DFT results

I/Rh(111) (EtCp precoverage 1.9 nm⁻²), 1.57 nm² surface supercell by r²SCAN+rVV10//rev-vdW-DF2 (remark: the same calculation in rev-vdW-DF2 missed its lab check on clean surfaces; the slab's lower magnetic state isn't used; the clean surface's cell may differ in width) => change in adsorbate binding energy from the clean surface (positive = weakened, negative = strengthened) 0.13 eV
CH3CH2I adsorbed on Ru(0001) precovered with 2.5 acac per nm², 1.59 nm² cell, acac: acetylacetonate by optB88-vdW//rev-vdW-DF2 (remark: the same calculation in rev-vdW-DF2 missed its lab check on clean surfaces; the clean surface's cell may differ in width) => change in adsorbate binding energy from the clean surface (positive = weakened, negative = strengthened) -0.12 eV